formula & symmetry & system & theory & remark & result \\
\hline
β-Ga2O3 & C2/m & interstitial Mo & DD-RSH-CAM & a lower state may be missing; this method missed its lab check on levels & emission FWHM at room temperature for electron capture in charge state +5 0.72 eV \\
zircon-type ZrSiO$_4$ & - & Ir dopant on a Zr site & DD-RSH-CAM & - & emission FWHM at room temperature for electron capture in charge state 0 0.71 eV \\
rhombohedral AlF$_3$ & - & Fe dopant on an Al site & HSE06 & this method missed its lab check on levels & full width at half maximum of the emission band at room temperature for hole capture at charge -1 0.85 eV \\
tetragonal ZrO$_2$ & - & Mn dopant on a Zr site & HSE06 & this method missed its lab check on levels & emission FWHM at room temperature for electron capture in charge state -1 0.88 eV \\
sinoite (Si$_2$ON$_2$) & - & P dopant on an O site & HSE06 & not checked against measurements & emission FWHM at room temperature for electron capture in charge state 0 0.64 eV \\
Al$_7$BN$_8$ & Cm, #8 & Sn dopant on an Al site, ordered compound, not a random alloy, Wyckoff site 4b, 4 × N at d$_{avg}$ = 1.90 Å & HSE06 & a charge may not be stable; this method missed its lab check on levels & full width at half maximum of the emission band at room temperature for hole capture at charge 0 0.77 eV \\
4H-SiC & P63mc & Ca on C's site, on the 2b site with 4 Si neighbours at a mean 1.88 Å & HSE06 & a charge may not be stable & full width at half maximum of the emission band at room temperature for hole capture at charge +1 0.40 eV \\
cubic CdS & F$\bar{4}$3m, #216 & Sb dopant on a Cd site & HSE06 & a charge may not be stable & emission FWHM at room temperature for electron capture in charge state +2 0.42 eV \\
B$_4$C & Cm, #8 & interstitial W & HSE06 & a lower state may be missing; a charge may not be stable; this method missed its lab check on levels & emission FWHM at room temperature for electron capture in charge state +1 0.28 eV \\
cubic Y2O3 & Ia-3 & Ce on Y's site, on the 8a site with 6 O neighbours at a mean 2.28 Å & HSE06 & not checked against measurements & full width at half maximum of the emission band at room temperature for hole capture at charge 0 0.71 eV \\
cubic diamond (C) & - & interstitial P & HSE06 & a lower state may be missing; this method missed its lab check on levels & emission FWHM at room temperature for electron capture in charge state +1 0.35 eV \\
BN & F$\bar{4}$3m, #216 & interstitial Fe & DD-RSH-CAM & a lower state may be missing; this method missed its lab check on levels & emission FWHM at room temperature for electron capture in charge state +2 0.73 eV \\
zinc-blende AlP & F-43m & Mo on Al's site & DD-RSH-CAM & - & full width at half maximum of the emission band at room temperature for hole capture at charge 0 0.32 eV \\
alpha-GeTe & - & Nb dopant on a Ge site & HSE06 & this method missed its lab check on levels & emission FWHM at room temperature for electron capture in charge state +1 0.19 eV \\
alpha-As$_2$Se$_3$ & - & Mo dopant on an As site, Wyckoff position 4e, coordinated by 3 Se at 2.43 Å on average & HSE06 & a lower state may be missing & emission FWHM at room temperature for electron capture in charge state +1 0.35 eV \\
HfSiO4 & I41/amd & B on O's site & DD-RSH-CAM & a charge may not be stable & full width at half maximum of the emission band at room temperature for hole capture at charge +2 1.04 eV \\